Calculated properties

Task: estimate the GW (G₀W₀@r2SCAN) result for the sodium lanthanum hafnium oxide NaLaHfO₄ (P4/nmm, tetragonal) (at the lattice parameters of NaLaTiO₄).
Answer: calculated min. direct gap 5.386 eV

Task: estimate the r²SCAN result for LaMo5 (P4/mmm).
Answer: cell volume per atom 18 Å³ per atom

Q: What does PBEsol give for Na3TiF7 (R3m)?
A: The ρ is 2.912 g/cm³, the average nearest-neighbor distance ⟨dNN⟩ is 2.017 Å, the lattice parameter a is 7.240 Å, the c-axis lattice parameter is 9.413 Å and the mean bond length at the Na site for 9-fold coordination is 2.634 Å.

Q: What does HSE06 give for intermetallic InAu₂Bi (Pm, monoclinic) (at 4 gigapascals) (remark: doubtful: it relaxed to a cell whose proportions differ from the given one's by over 8%)?
A: The cell volume per atom is 22 Å³ per atom.